Calculated properties

Ba1 Ge1 Sr1 (space group F-43m, no. 216), in the unit cell of BaSrSi by LC-ωPBE (remark: doubtful) -> calculated band gap 4.5 eV
Ca1 Sn1 Te2 (space group P1, no. 1) by DFT-r2SCAN -> calculated band gap 0.5 eV
Ge1 S2 (space group I-42d, no. 122), at a pressure of 4 GPa by DD-r2SCANH -> calculated band gap 3.4 eV [experiment: Ge1 S2 (phase not stated) at ambient pressure: band gap 3.4 eV]
PbSi5C6 (space group Pmm2) by DFT-HSE06 -> calculated band gap 1.5 eV
Nb2 Ru1 (space group P-3m1, no. 164) by DFT-PBEsol -> calculated band gap 0.0 eV
AgGa (space group R-3m) by PBEsol+SOC -> calculated band gap 0.0 eV
MgHfSiO5 (space group C2/c) by r2SCAN+D3(BJ)-ATM -> calculated band gap 5.0 eV
Ge1 Pb5 Sn2 (space group Pm, no. 6) by HSE03 -> calculated band gap 0.0 eV